DFT results

Task: estimate the rev-vdW-DF2 result for In2TeSe (P6_3mc).
Answer: bulk modulus B0 23 GPa

Task: estimate the AM05 result for Mg2C3 (Pnnm) (remark: doubtful).
Answer: reciprocal of the direction-averaged inverse hole effective mass 1.276 m_0

Task: estimate the MACE-MPA-0 (machine-learned potential) result for FePt2Zn (P4/mmm) (under biaxial strain of +2.4% in the (001) plane).
Answer: total energy per atom referenced to zero strain 11.18 meV/atom and mean in-plane normal stress in the tension-positive convention 4.863 GPa

Task: estimate the SOGGA result for Mn4CoNi15 (P4/mmm).
Answer: theoretical VBM–CBM gap 0.00 eV

Q: What does GGA-PBEsol give for ZrTi4Ir (C2/m) (under biaxial strain of +2.25% in the (001) plane)?
A: The density of electronic states g(E) within roughly 0.2 eV on either side of the Fermi level is 1.217 states/eV per atom, the total energy per atom referenced to zero strain is 10.94 meV/atom and the mean in-plane normal stress in the tension-positive convention is 5.001 GPa.

Q: What does HISS+SOC give for Ir4AgCu (Amm2) (+2.4% strain along the [010] axis, no transverse cell relaxation)?
A: The density of electronic states g(E) within roughly 0.2 eV on either side of the Fermi level is 0.593 states/eV per atom.

Task: estimate the GGA-PBEsol result for Zr2FeCoNi2GaAl (Pmm2).
Answer: density of electronic states g(E) within roughly 0.2 eV on either side of the Fermi level 0.727 states/eV per atom, degree of spin polarisation around EF 15.27 % and largest local magnetic moment (spin contribution) 0.882 μ_B

Task: estimate the HSE result for LuS2 (P2_1/c) (same cell size and shape as GdS2).
Answer: theoretical VBM–CBM gap 1.28 eV

Q: What does rVV10 give for CSe2 (P42/mnm) (at 2 GPa)?
A: The average volume per atom is 25.2 A^3/atom.

Q: What does rev-vdW-DF2 give for Ga2Te5 (Cmc2_1) (remark: doubtful)?
A: The electron effective mass is 0.22 m_0.

Q: What does HISS give for NbRu4Al3 (Cmmm)?
A: The density of electronic states g(E) within roughly 0.2 eV on either side of the Fermi level is 0.210 states/eV per atom.

Task: estimate the GGA-PBEsol result for TaCu (Pm-3m).
Answer: average volume per atom 14.7 A^3/atom

Task: estimate the r²SCAN result for La2YMn4Sn4 (Immm) (remark: not the ground state).
Answer: density of electronic states g(E) within roughly 0.4 eV on either side of the Fermi level 0.691 states/eV per atom, degree of spin polarisation around EF -59.74 % and largest local magnetic moment (spin contribution) 3.812 μ_B

Task: estimate the GGA-PBEsol result for PbGe2Se3 (P2_1/m).
Answer: a 6.910 Å, lattice constant b 3.992 Å, cell length c 10.66 Å, density ρ 6.819 g/cc, ⟨dNN⟩ 2.764 Å and β (conventional cell) 102.6 degrees

In experiments on TiO2 (I41/amd), the smallest direct gap is 3.5 eV (anatase).
Task: estimate the HSE result for anatase TiO2.
Answer: theoretical smallest direct gap 4.051 eV and median photon energy hν for optical transitions 8.053 eV

Q: What does HISS+SOC give for Sr2Pt3LiSb4 (P-4m2)?
A: The density of electronic states g(E) within roughly 0.2 eV on either side of the Fermi level is 0.310 states/eV per atom.